Simulation summary

HSE run on wurtzite GaN with Be on 4.17% of the cation sites and O on 4.17% of the anion sites, stress-free, one quasi-random Ga46Be2N46O2 cell, single domain (remark: the same calculation in r2SCAN+rVV10 missed its lab check) finished: piezoelectric constant d33 = 2.6 pm/V, piezoelectric constant d31 = -1.2 pm/V, piezoelectric constant d15 = -2.3 pm/V, piezoelectric constant d33,f of a clamped film (along c) = 2.09 pm/V
GGA-PBEsol run on polar orthorhombic (Pca21) HfO2 with uncompensated vacancies on 3.12% of the O sites, stress-free, Hf32O62 cell, single domain, axis 1 the long one and 3 along the polarization as counted from fluorite (remark: not checked against measurements) finished: piezoelectric constant d33 = -3.2 pm/V, piezoelectric constant d31 = -1.9 pm/V, piezoelectric constant d32 = -1.8 pm/V, piezoelectric constant d15 = -1.9 pm/V, piezoelectric constant d24 = 7.7 pm/V, piezoelectric constant d33,f of a clamped film (along c) = -4.44 pm/V
r2SCAN+rVV10 run on wurtzite Al₀.₇₅Sc₀.₂₅N doped with Be on 12.5% of cation sites and charge-compensated by vacancies on 4.17% of the N sites, single-domain, fully relaxed Al₃₀Sc₁₂Be₆N₄₆ supercell, one special quasi-random structure (remark: this method missed its lab check; functionals disagree widely) finished: piezoelectric constant d33 = 17.3 pm/V, piezoelectric constant d33,f of a clamped film (along c) = 9.54 pm/V
r²SCAN run on wurtzite AlN with B on 12.5% of the cation sites and Gd on 12.5% of the cation sites, stress-free, one quasi-random Al36B6Gd6N48 cell, single domain (remark: the same calculation in r2SCAN+rVV10 missed its lab check) finished: piezoelectric constant d33 = 8.4 pm/V, piezoelectric constant d31 = -3.8 pm/V, piezoelectric constant d15 = -5.1 pm/V, piezoelectric constant d33,f of a clamped film (along c) = 5.30 pm/V
HSE run on wurtzite-type BeO with magnesium substituted on 8.33% of the cation sites, single-domain, fully relaxed Be₄₄Mg₄O₄₈ supercell, one special quasi-random structure (remark: not checked against measurements) finished: piezoelectric constant d33 = 2.1 pm/V, piezoelectric constant d31 = -0.9 pm/V, piezoelectric constant d15 = -0.6 pm/V, piezoelectric constant d33,f of a clamped film (along c) = 1.59 pm/V
GGA-PBEsol run on wurtzite-type AlN with La substituting 25% of the cations in c-axis-oriented columns, no applied stress or strain, Al₃₆La₁₂N₄₈ cell, mono-domain (remark: the same calculation in r2SCAN+rVV10 missed its lab check) finished: piezoelectric constant d33 = 4.3 pm/V, piezoelectric constant d31 = -2.2 pm/V, piezoelectric constant d15 = -8.3 pm/V, piezoelectric constant d33,f of a clamped film (along c) = 3.14 pm/V
GGA-PBEsol run on wurtzite-type Ga₀.₇₅Sc₀.₂₅N with yttrium substituted on 8.33% of the cation sites, single-domain, fully relaxed Ga₃₂Sc₁₂Y₄N₄₈ supercell, one special quasi-random structure (remark: the same calculation in r2SCAN+rVV10 missed its lab check) finished: piezoelectric constant d33 = 16.0 pm/V, piezoelectric constant d31 = -6.1 pm/V, piezoelectric constant d15 = -4.1 pm/V, piezoelectric constant d33,f of a clamped film (along c) = 9.25 pm/V
r2SCAN+rVV10 run on polar orthorhombic (Pca21) ZrO2 with Ce on 12.5% of the cation sites, stress-free, one quasi-random Zr28Ce4O64 cell, single domain, axis 1 the long one and 3 along the polarization as counted from fluorite (remark: not checked against measurements) finished: piezoelectric constant d33 = -3.4 pm/V, piezoelectric constant d31 = -1.9 pm/V, piezoelectric constant d32 = -2.9 pm/V, piezoelectric constant d15 = -2.2 pm/V, piezoelectric constant d24 = 9.1 pm/V, piezoelectric constant d33,f of a clamped film (along c) = -5.04 pm/V
r2SCAN+rVV10 run on polar orthorhombic (Pca21) HfO₂ with Ta on 12.5% of the cation sites and N on 6.25% of the anion sites, fully relaxed, one Hf₂₈Ta₄O₆₀N₄ special quasirandom structure (SQS), single-domain, x_1 along the long axis and x_3 along P, with P referenced to fluorite (remark: not checked against measurements) finished: piezoelectric constant d33 = -1.3 pm/V, piezoelectric constant d31 = -3.3 pm/V, piezoelectric constant d32 = -1.9 pm/V, piezoelectric constant d15 = -3.3 pm/V, piezoelectric constant d24 = 7.1 pm/V, piezoelectric constant d33,f of a clamped film (along c) = -2.84 pm/V
HSE run on wurtzite-type Al₀.₆₇Sc₀.₃₃N with gallium substituted on 8.33% of the cation sites, single-domain, fully relaxed Al₂₈Sc₁₆Ga₄N₄₈ supercell, one special quasi-random structure (remark: the same calculation in r2SCAN+rVV10 missed its lab check) finished: piezoelectric constant d33 = 21.1 pm/V, piezoelectric constant d31 = -7.6 pm/V, piezoelectric constant d15 = -2.4 pm/V, piezoelectric constant d33,f of a clamped film (along c) = 11.57 pm/V
DFT-LDA run on wurtzite-type Ga₀.₇₅Sc₀.₂₅N with boron substituted on 8.33% of the cation sites, single-domain, fully relaxed Ga₃₂Sc₁₂B₄N₄₈ supercell, one special quasi-random structure (remark: the same calculation in r2SCAN+rVV10 missed its lab check) finished: piezoelectric constant d33 = 9.6 pm/V, piezoelectric constant d31 = -3.8 pm/V, piezoelectric constant d15 = -3.4 pm/V, piezoelectric constant d33,f of a clamped film (along c) = 6.29 pm/V
r2SCAN+rVV10 run on wurtzite AlN with Hf on 4.17% of the cation sites and C on 4.17% of the anion sites, stress-free, one quasi-random Al46Hf2C2N46 cell, single domain (remark: this method missed its lab check) finished: piezoelectric constant d33 = 7.2 pm/V, piezoelectric constant d31 = -2.7 pm/V, piezoelectric constant d15 = -2.3 pm/V, piezoelectric constant d33,f of a clamped film (along c) = 5.53 pm/V
DFT-LDA run on wurtzite AlN co-doped with Mg (16.7% of cation sites) and Ti (16.7% of cation sites), single-domain, fully relaxed Al₃₂Mg₈Ti₈N₄₈ supercell, one special quasi-random structure (remark: the same calculation in r2SCAN+rVV10 missed its lab check) finished: piezoelectric constant d33 = 14.3 pm/V, piezoelectric constant d31 = -5.3 pm/V, piezoelectric constant d15 = -2.8 pm/V, piezoelectric constant d33,f of a clamped film (along c) = 8.74 pm/V
HSE run on Al,Ce-codoped polar orthorhombic (Pca2_1) Hf₀.₅Zr₀.₅O₂ with Al on 12.5% and Ce on 6.25% of the cation sites and compensating vacancies on 3.12% of the O sites, fully relaxed, one Hf₁₃Zr₁₃Al₄Ce₂O₆₂ special quasirandom structure (SQS), single-domain, x_1 along the long axis and x_3 along P, with P referenced to fluorite (remark: not checked against measurements; the polar phase is strongly distorted; uncertain, as one strain is very soft) finished: piezoelectric constant d33 = -5.3 pm/V, piezoelectric constant d31 = -13.4 pm/V, piezoelectric constant d32 = -6.4 pm/V, piezoelectric constant d15 = -10.0 pm/V, piezoelectric constant d24 = 14.0 pm/V
DFT-LDA run on wurtzite AlN co-doped with Mg (16.7% of cation sites) and Si (16.7% of cation sites), single-domain, fully relaxed Al₃₂Mg₈Si₈N₄₈ supercell, one special quasi-random structure (remark: the same calculation in r2SCAN+rVV10 missed its lab check) finished: piezoelectric constant d33 = 6.5 pm/V, piezoelectric constant d31 = -2.7 pm/V, piezoelectric constant d15 = -3.3 pm/V, piezoelectric constant d33,f of a clamped film (along c) = 4.71 pm/V
r2SCAN+rVV10 run on wurtzite AlN in which Ti replaces 4.17% of the cations and C replaces 4.17% of the anions, single-domain, fully relaxed Al₄₆Ti₂C₂N₄₆ supercell, one special quasi-random structure (remark: this method missed its lab check) finished: piezoelectric constant d33 = 5.7 pm/V, piezoelectric constant d31 = -2.2 pm/V, piezoelectric constant d15 = -2.3 pm/V, piezoelectric constant d33,f of a clamped film (along c) = 4.31 pm/V
DFT-LDA run on wurtzite AlN co-doped with Ca (25% of cation sites) and Hf (25% of cation sites), single-domain, fully relaxed Al₂₄Ca₁₂Hf₁₂N₄₈ supercell, one special quasi-random structure (remark: the same calculation in r2SCAN+rVV10 missed its lab check) finished: piezoelectric constant d33 = 55.0 pm/V, piezoelectric constant d31 = -18.6 pm/V, piezoelectric constant d15 = -3.9 pm/V, piezoelectric constant d33,f of a clamped film (along c) = 22.79 pm/V
r²SCAN run on Mn-doped polar orthorhombic ZrO₂ (Pca2₁) with Mn on 9.38% of cation sites and charge-compensating vacancies on 4.69% of O sites, fully relaxed, one Zr₂₉Mn₃O₆₁ special quasirandom structure (SQS), single-domain, x_1 along the long axis and x_3 along P, with P referenced to fluorite (remark: not checked against measurements; a more distorted form of the stress-free polar phase is lower) finished: piezoelectric constant d33 = -0.5 pm/V, piezoelectric constant d31 = -0.1 pm/V, piezoelectric constant d32 = -2.6 pm/V, piezoelectric constant d15 = 2.1 pm/V, piezoelectric constant d24 = 13.5 pm/V, piezoelectric constant d33,f of a clamped film (along c) = -1.47 pm/V
r2SCAN+rVV10 run on wurtzite-type ZnO with strontium substituted on 4.17% of the cation sites, single-domain, fully relaxed Zn₄₆Sr₂O₄₈ supercell, one special quasi-random structure (remark: this method missed its lab check) finished: piezoelectric constant d33 = 14.5 pm/V, piezoelectric constant d31 = -7.1 pm/V, piezoelectric constant d15 = -15.4 pm/V, piezoelectric constant d33,f of a clamped film (along c) = 6.60 pm/V
DFT-LDA run on polar orthorhombic (Pca21) Hf0.5Zr0.5O2 with Zn on 6.25% of the cation sites and compensating vacancies on 3.12% of the O sites, stress-free, one quasi-random Hf15Zr15Zn2O62 cell, single domain, axis 1 the long one and 3 along the polarization as counted from fluorite (remark: not checked against measurements) finished: piezoelectric constant d33 = -1.8 pm/V, piezoelectric constant d31 = 0.7 pm/V, piezoelectric constant d32 = -2.6 pm/V, piezoelectric constant d15 = 1.7 pm/V, piezoelectric constant d24 = 12.2 pm/V, piezoelectric constant d33,f of a clamped film (along c) = -2.53 pm/V
HSE run on wurtzite-type ZnO with Mg substituting 25% of the cations in c-axis-oriented columns, no applied stress or strain, Zn₃₆Mg₁₂O₄₈ cell, mono-domain (remark: the same calculation in r2SCAN+rVV10 missed its lab check) finished: piezoelectric constant d33 = 11.4 pm/V, piezoelectric constant d31 = -5.3 pm/V, piezoelectric constant d15 = -9.5 pm/V, piezoelectric constant d33,f of a clamped film (along c) = 6.15 pm/V
r²SCAN run on wurtzite AlN co-doped with Ca (12.5% of cation sites) and Sn (12.5% of cation sites), single-domain, fully relaxed Al₃₆Ca₆Sn₆N₄₈ supercell, one special quasi-random structure (remark: the same calculation in r2SCAN+rVV10 missed its lab check) finished: piezoelectric constant d33 = 7.4 pm/V, piezoelectric constant d31 = -3.1 pm/V, piezoelectric constant d15 = -3.7 pm/V, piezoelectric constant d33,f of a clamped film (along c) = 5.11 pm/V
GGA-PBEsol run on wurtzite AlN co-doped with Mg (4.17% of cation sites) and V (2.08% of cation sites), single-domain, fully relaxed Al₄₅Mg₂VN₄₈ supercell, one special quasi-random structure (remark: the same calculation in r2SCAN+rVV10 missed its lab check) finished: piezoelectric constant d33 = 6.8 pm/V, piezoelectric constant d31 = -2.7 pm/V, piezoelectric constant d15 = -3.0 pm/V, piezoelectric constant d33,f of a clamped film (along c) = 4.98 pm/V
DFT-LDA run on wurtzite GaN co-doped with Mg (12.5% of cation sites) and Hf (12.5% of cation sites), single-domain, fully relaxed Ga₃₆Mg₆Hf₆N₄₈ supercell, one special quasi-random structure (remark: the same calculation in r2SCAN+rVV10 missed its lab check) finished: piezoelectric constant d33 = 8.9 pm/V, piezoelectric constant d31 = -3.6 pm/V, piezoelectric constant d15 = -3.6 pm/V, piezoelectric constant d33,f of a clamped film (along c) = 5.83 pm/V